| compound | space group | method | remark | result |
|---|---|---|---|---|
| monoclinic InAl2P3 | #9 | r2SCAN | signs depend on the cell's orientation | Pockels coefficient (r23) 0.76 pm/V; Pockels coefficient (r13) 0.74 pm/V; Pockels coefficient (r53) -0.05 pm/V; Pockels coefficient (r31) 0.01 pm/V |
| CaGe4O9 | C2 | r2SCAN | signs depend on the cell's orientation | Pockels coefficient (r43) 0.22 pm/V; Pockels coefficient (r52) 0.04 pm/V |
| Mg4CdS5 | P3m1 | r2SCAN | signs depend on the cell's orientation | Pockels coefficient (r33) -0.88 pm/V; Pockels coefficient (r22) 0.72 pm/V; Pockels coefficient (r13) -0.22 pm/V; Pockels coefficient (r51) -0.17 pm/V |
| ZnGa2S4 | P-42m | r2SCAN | signs depend on the cell's orientation | Pockels coefficient (r41) -2.01 pm/V; Pockels coefficient (r63) -1.92 pm/V |